HSE12+SOC gives W2MoAl (Ama2, no. 40) a D(E) averaged from about 0.2 eV below to about 0.2 eV above EF of 0.328 states/eV per atom.

hybrid DFT (HSE06) gives TiHfCN (Pmm2) a D(E) averaged from about 0.2 eV below to about 0.2 eV above EF of 0.336 states/eV per atom and a Fermi velocity averaged over the Fermi surface of 4.029 10⁵ m/s.

DFT (LDA) predicts that NiAu (P4/nmm) (at 8 GPa) has a D(E) averaged from about 0.2 eV below to about 0.2 eV above EF of 1.117 states/eV per atom, a Fermi velocity averaged over the Fermi surface of 2.236 10⁵ m/s, a spin polarisation near the Fermi level of -54.29 % and a maximum local spin moment of 0.406 μB.

rVV10 predicts that ordered Hf0.5Zr0.5SSe (C2/m, no. 12) (in the unit cell of HfVS2Se2) has a D(E) averaged from about 0.2 eV below to about 0.2 eV above EF of 0.079 states/eV per atom.

DFT-PBEsol predicts that Sr2Ni2Ru2Si3Ge (C2) (+1.5% biaxial strain in the (001) plane, other dimensions held) has a D(E) averaged from about 0.2 eV below to about 0.2 eV above EF of 0.414 states/eV per atom, a ΔE vs. the undeformed cell of 5.312 meV atom⁻¹ and an avg. in-plane stress (+ = tension) of 3.100 GPa.

hybrid DFT (HSE06) predicts that TaC (P-62m) has a D(E) averaged from about 0.2 eV below to about 0.2 eV above EF of 0.338 states/eV per atom.

WC gives Pd3Zn (I4/mmm) a D(E) averaged from about 0.2 eV below to about 0.2 eV above EF of 0.879 states/eV per atom and a Fermi velocity averaged over the Fermi surface of 2.574 10⁵ m/s.

hybrid DFT (HSE06) predicts that Mn3Pb (P63/mmc, no. 194) has a D(E) averaged from about 0.2 eV below to about 0.2 eV above EF of 0.460 states/eV per atom, a spin polarisation near the Fermi level of -48.28 % and a maximum local spin moment of 4.366 μB.

DFT (r2SCAN) gives HfZrMoCu (F-43m) (on the lattice of HfZrMoIr) a D(E) averaged from about 0.2 eV below to about 0.2 eV above EF of 0.673 states/eV per atom, a Fermi velocity averaged over the Fermi surface of 4.323 10⁵ m/s, a Drude plasma energy ħω_p averaged over directions of 4.686 eV and a (ρλ)_avg over directions of 10.73 10⁻¹⁶ Ω m².

DFT (r2SCAN) gives MoAg3 (Pmmm, no. 47) a D(E) averaged from about 0.2 eV below to about 0.2 eV above EF of 0.638 states/eV per atom, a Drude plasma energy ħω_p averaged over directions of 4.634 eV and a (ρλ)_avg over directions of 14.30 10⁻¹⁶ Ω m².

HISS gives RuRh (Pmmn, no. 59) a D(E) averaged from about 0.2 eV below to about 0.2 eV above EF of 0.739 states/eV per atom and a Fermi velocity averaged over the Fermi surface of 6.662 10⁵ m/s.

AM05 gives Ta4W (R-3m) a D(E) averaged from about 0.2 eV below to about 0.2 eV above EF of 1.053 states/eV per atom.

mBEEF predicts that LaYBi2 (R-3m) (-0.5% biaxial strain in the (10-10) plane) has a D(E) averaged from about 0.2 eV below to about 0.2 eV above EF of 0.126 states/eV per atom.

mBEEF gives Ti3Pt2PdIn2Al (Amm2, no. 38) (remark: doubtful: the average over energy may be far from the value at the Fermi level itself, and can even change the other way) a D(E) averaged from about 0.2 eV below to about 0.2 eV above EF of 0.577 states/eV per atom.

hybrid DFT (HSE06) predicts that Ta4GaC2As (P-6m2, no. 187) (in the unit cell of Ta4SnC2As) has a D(E) averaged from about 0.2 eV below to about 0.2 eV above EF of 0.263 states/eV per atom.

DFT (r2SCAN) predicts that Mo4WRu (P4/mmm, no. 123) has a D(E) averaged from about 0.2 eV below to about 0.2 eV above EF of 0.930 states/eV per atom, a Drude plasma energy ħω_p averaged over directions of 5.139 eV, an ωp (basal plane) of 5.411 eV, a Drude ħω_p (c-axis component) of 4.545 eV, a (ρλ)_avg over directions of 9.082 10⁻¹⁶ Ω m² and a (ρλ)_ab of 7.735 10⁻¹⁶ Ω m².

vdW-DF2 predicts that Hf2TiC3 (I4/mmm, no. 139) (in the unit cell of Ta2TiC3) has a D(E) averaged from about 0.2 eV below to about 0.2 eV above EF of 0.133 states/eV per atom.

vdW-DF-C09 gives ordered Sn0.375Ge0.625 (R3m, no. 160) a D(E) averaged from about 0.2 eV below to about 0.2 eV above EF of 0.118 states/eV per atom.

DFT (LDA) gives Rh7Ga (Fm-3m, no. 225) (uniaxial strain ε = +0.8% along [001]) a D(E) averaged from about 0.2 eV below to about 0.2 eV above EF of 1.075 states/eV per atom.

DFT (r2SCAN) gives Ta2ZnAl (I4/mmm, no. 139) (in the unit cell of Ta2AuAl) a D(E) averaged from about 0.2 eV below to about 0.2 eV above EF of 0.436 states/eV per atom, a Drude plasma energy ħω_p averaged over directions of 5.744 eV, an ωp (basal plane) of 6.319 eV, a (ρλ)_avg over directions of 11.19 10⁻¹⁶ Ω m² and a (ρλ)_ab of 9.773 10⁻¹⁶ Ω m².

DFT (r2SCAN) gives La2AuCuGe2 (P3m1, no. 156) a D(E) averaged from about 0.2 eV below to about 0.2 eV above EF of 0.355 states/eV per atom, a Drude plasma energy ħω_p averaged over directions of 1.522 eV, an ωp (basal plane) of 1.786 eV, a (ρλ)_avg over directions of 78.91 10⁻¹⁶ Ω m² and a (ρλ)_ab of 59.19 10⁻¹⁶ Ω m².

hybrid DFT (HSE06) predicts that InTe (Fm-3m) (-3% uniaxial strain along [111], other dimensions held) has a D(E) averaged from about 0.2 eV below to about 0.2 eV above EF of 0.438 states/eV per atom, a Fermi velocity averaged over the Fermi surface of 10.21 10⁵ m/s, a ΔE vs. the undeformed cell of 5.369 meV atom⁻¹ and a longitudinal stress in uniaxial tension (+) or compression (−) of -1.750 GPa.

optB86b-vdW predicts that ScZrRh6 (P4/mmm, no. 123) has a D(E) averaged from about 0.2 eV below to about 0.2 eV above EF of 0.943 states/eV per atom.

DFT-PBEsol gives TiVC2 (P3m1) (on the lattice of TiSiC2) a D(E) averaged from about 0.2 eV below to about 0.2 eV above EF of 0.549 states/eV per atom and a Fermi velocity averaged over the Fermi surface of 3.192 10⁵ m/s.